Calculated properties

## antipolar orthorhombic (Pbca) HfO2 with Y on 12.5% of the cation sites and compensating vacancies on 3.12% of the O sites, with the dopants clustered on neighbouring sites, Hf₂₈Y₄O₆₂ supercell, cell shape and volume relaxed to zero stress
HSE06 on r2SCAN+rVV10 geometries results
remark: not checked against measurements
calculated band gap (counting any defect levels): 5.7 eV

## clean (110) surface of tungsten, surface W atom (bonded to H and 10 W, and to C of the adsorbate; level with the adsorbate-free surface's top heavy atom) beside the adsorbed product of the step Cu(acac)2 → Cu(acac)* + acac*, adsorbed at a surface density of 0.88 × 10¹⁴ per cm²
RPBE ΔSCF on r2SCAN+rVV10 geometries results
remark: its lab check passed, but had no case like this; the product may have lower forms
core-level W 4f7/2 binding energy (from the Fermi level, calibrated to one measured line): 31.17 eV
core-level W 4f7/2 binding-energy shift (relative to the substrate's own line): -0.22 eV

## α-Al2O3 [R-3c], interstitial Mo, charge +2, spin 1, about S6 symmetry, nucleus: Al with 6 O at 1.79 to 2.13 Å, 2.3 Å from the atom with the most spin, mean of 2 alike
HSE06 results
remark: the isotropic part lacks core polarization
principal ²⁷Al hyperfine value (smallest in size): -18.7 MHz
principal ²⁷Al hyperfine value (middle in size): -20.3 MHz
principal ²⁷Al hyperfine value (largest in size): -20.3 MHz

## GaAs (gallium arsenide), Si replacing As neighboring Cu replacing Ga, minimum-energy configuration at every charge state
HSE06 results
lowest principal value of the elastic dipole (positive if it expands the crystal) (charge -1, Fermi level at the valence band top): -11.8 eV
middle principal value of the elastic dipole (positive if it expands the crystal) (charge -1, Fermi level at the valence band top): 1.4 eV
highest principal value of the elastic dipole (positive if it expands the crystal) (charge -1, Fermi level at the valence band top): 1.4 eV

## monoclinic ZrO₂, Hf replacing Zr neighboring F replacing O, charge 0, spin 1/2, on the O site with 3 Zr at a mean 2.09 Å, about C1 symmetry, nucleus: Zr with 7 O at 2.04 to 2.28 Å, 3.37 Å from the atom with the most spin
r2SCAN on HSE06 geometries results
remark: hardly checked against measurements for such a metal; much of the isotropic part may be the PAW potential's error; the isotropic part is numerically unsure by about 3 MHz; the orbital term is left out, and may be large; the isotropic part lacks core polarization; in a test radical the isotropic part was over 25% off the all-electron value
isotropic ⁹¹Zr hyperfine coupling a: 10.4 MHz

## TiAlN₂ (titanium aluminum nitride) [I4₁/amd, #141], Rh diffusing by the vacancy mechanism, ordered alloy, substitutional on the N site, paired with a N vacancy
optB86b-vdW on r2SCAN geometries results
remark: the same calculation in r2SCAN missed its lab check; diffusion in real samples may be far faster
activation energy of diffusion with equilibrium vacancies (against N2): 6.59 eV

## gaseous WF(NH2), name: amidofluorotungsten
G0W0@ωB97X-D3(BJ)//ωB97X-D3(BJ) results
remark: not checked against measurements; a ground state's spin is unsure
binding energy of occupied level 7 (counted from the highest, with levels of like energy grouped): 16.4 eV
binding energy of occupied level 8 (counted from the highest, with levels of like energy grouped): 17.9 eV
binding energy of occupied level 9 (counted from the highest, with levels of like energy grouped): 27.2 eV
binding energy of occupied level 10 (counted from the highest, with levels of like energy grouped): 35.8 eV

## Ga on As's site near the interface of pseudomorphic In0.5Ga0.5As on InP(001), 9.6 Å into the In0.5Ga0.5As from interface 2, at a site bonded to 2 Ga + 2 In
HSE06 results
remark: one site in one model; shallow levels aren't counted
stable charge with the Fermi level at the VBM of In0.5Ga0.5As: 0.00 e
stable charge with the Fermi level at the CBM of In0.5Ga0.5As: -1 e

## Mo(110)-(2×1)-O surface, 0.5 ML O in threefold hollows, band of the N-H stretch of NH bonded to two Mo and N (one mode per cell) at the reacting site after the step N2H4 → NHNH2* + H* (N2H4 dissociates at a bond to H), cell covering 1.1 square nanometres
PBEsol results
remark: not checked against measurements; the product may have lower forms
infrared intensity (per cell, field normal to the surface): 2.1 km/mol

## GaN (gallium nitride), Mn replacing Ga neighboring Al replacing Ga, charge -1, spin 5/2, about C1 symmetry, nucleus: Mn with 4 N at 2.07 to 2.08 Å, part of the defect and with the most spin
r2SCAN on HSE06 geometries results
net spin on the atom (in its Voronoi cell): 4.478 electrons

## transition state of the gas-phase ligand exchange TaI5 + Al(N(CH3)2)3 → Ta(N(CH3)2)I4 + Al(N(CH3)2)2I, 2-step reaction in the singlet state, step 2
ωB97X-D3(BJ) results
Ta-I distance (bond that the reaction breaks): 2.99 Å
Ta-I Mayer bond order (bond that the reaction breaks): 0.53
Al-N distance (bond that the reaction breaks): 3.03 Å
Al-N Mayer bond order (bond that the reaction breaks): 0.05
Ta-N distance (bond that the reaction forms): 1.98 Å
Ta-N Mayer bond order (bond that the reaction forms): 1.18

## ordered AlSb₀.₇₅As₀.₂₅ [P-43m, #215], P interstitial defect, ordered alloy
HSE06 results
remark: the guest may have taken a host atom's site
distance from the P atom to its nearest neighbour, Al (charge +3): 2.44 Å

## β-Si₃N₄(0001) (OH: 6.0 nm⁻², NH: 6.0 nm⁻²), etch step (*N)2(*NH)Si(OH) + HF(g) + HF(g) → (*N)(*NH)SiF(OH) + *NH + HF(g) (HF breaking the Si-N back bond (to *N), with a second HF as the proton's relay), computational cell spanning 1.50 nm² in the surface plane
HSE06-D3(BJ)//r2SCAN+rVV10 with a ωB97M-V cluster correction results
remark: not checked against measurements; a better way to the gas may need less; the surface is metastable, as it has a lower form
desorption energy of the gaseous product: 0.53 eV

## 4H-SiC [P63mc], Cl on C's site next to Mg on Si's site, 4H polytype, charge +1, Cs symmetry
HSE06 at r2SCAN's lattice results
remark: the structure may be metastable in r2SCAN
mean distance from Mg to 3 C neighbours (for the defect's Mg): 2.014 Å

## reaction Ir(CH2CHCHCH2)(Cp)* → Ir(CH2CHCCH2)(Cp)* + H* on Ir(111) precovered with 5.6 CO per nm², 1.61 nm² of surface per periodic cell
harmonic transition-state theory on r2SCAN+rVV10//rev-vdW-DF2 results
remark: the same calculation in rev-vdW-DF2 missed its lab check on clean surfaces' barriers; the barrier may be too low, as DFT didn't follow the whole path; any barrier to entering the layer is left out; the saddle is mainly another motion than the bond's breaking; may be too fast, as any rise to the separated fragments isn't counted
log10 of the reaction probability per collision from the gas (300 °C, if the layer doesn't block it): 0.0

## C2H4 adsorbed on chlorinated monoclinic HfO2(-111), with 2.3 terminal Cl and 6.9 bridging Cl per nm², coverage 0.76 per nm², intact
r2SCAN+rVV10 results
remark: not checked against measurements
adsorption energy (negative if bound): -0.26 eV